rhombohedral Ag₄Al [R3̄m]
functional: r²SCAN
E_form: -0.01 eV/atom

WC-type NNb, substitutional Ta impurity at the Nb site (Ta_Nb), 1 in every 18 substituted
functional: GGA-PBEsol
substitution energy E_sub: -0.02 eV

Ga2Al2P3As [Cm], (010) surface, 7.9 Å film
functional: PET-OMat-S (machine-learned potential)
specific surface energy: 0.76 J m-2

trigonal ScTl₉Y₂ [P3̄m1]
functional: LAK
density of states N(E) averaged over approximately E_F ± 0.4 eV: 0.475 states/eV per atom

CsCrCl3 [C2/m], (100) surface, 6.2 Å film
functional: PBEsol+U
remark: not the ground state
magnetic moment per atom: 0.80 μB/atom

fluorite-type CoSi2 [Fm-3m], (111) surface, 12.3 Å film
functional: WC
remark: doubtful: it includes the strain energy of another functional's geometry
specific surface energy: 1.67 J m-2

rock-salt HfN [Fm3̄m], neutral N interstitial (Nᵢ), Hf-rich case, periodic cell with 32 atoms
functional: LDA
remark: doubtful: it includes the strain energy of another functional's geometry
ΔE_f: 6.75 eV

Bi2Sb4Te9 [P-3m1], As substituting for Te (site 5 of 5), 11.1% As
functional: GGA-PBE
theoretical energy separation between the highest filled and lowest empty states: 0.000 eV

C40 CrSi₂(0001) surface, t_film = 10.6 Å
functional: GGA-PBEsol
remark: doubtful
E_vac − E_F: 4.35 eV
measured: CrSi2 (C40, P6222): work function = 3.9 eV

RuTe2 [Pa-3], I substituting for Te, 1 in 16
functional: r²SCAN
substitution energy E_sub: 0.95 eV

orthorhombic Al₂CuMg(001) surface [Cmcm], t_film = 10.7 Å
functional: GGA-PBEsol
density of states N(E) averaged over approximately E_F ± 0.2 eV: 0.420 states/eV per atom

InGaS2 [P-3m1]
functional: LDA (VWN)
theoretical maximum gap around the Fermi energy: 0.769 eV
theoretical energy separation between the highest filled and lowest empty states: 0.769 eV